HSE06 run on β-Ga2O3 (space group C2/m), Fe on Ga's site next to Zr on Ga's site, charge +1, spin 5/2, on the Ga site with 6 O at a mean 2.00 Å and the Ga site with 6 O at a mean 2.00 Å, about C1 symmetry, nucleus: Fe with 6 O at 1.92 to 2.18 Å, part of the defect and with the most spin (remark: transition-metal guests' couplings missed their lab check; the orbital term is left out, and may be large) finished: ⁵⁷Fe principal HFCC (least of the three by magnitude) = -20.8 MHz, intermediate-magnitude eigenvalue of the iron-57 hyperfine A-tensor = -21.0 MHz, ⁵⁷Fe hyperfine A-tensor principal value (largest in magnitude) = -21.0 MHz, core polarisation contribution to the ⁵⁷Fe Fermi contact coupling = -30.0 MHz
HSE06 run on hexagonal lanthanum(III) oxide (space group P-3m1, no. 164), Fe-on-La substitution, charge +2, spin 7/2, about Cs symmetry, nucleus: Fe with 4 O at 1.91 Å, part of the defect and with the most spin (remark: transition-metal guests' couplings missed their lab check; the orbital term is left out, and may be large) finished: ⁵⁷Fe principal HFCC (least of the three by magnitude) = -12.7 MHz, intermediate-magnitude eigenvalue of the iron-57 hyperfine A-tensor = -12.8 MHz, ⁵⁷Fe hyperfine A-tensor principal value (largest in magnitude) = -12.8 MHz, core polarisation contribution to the ⁵⁷Fe Fermi contact coupling = -20.2 MHz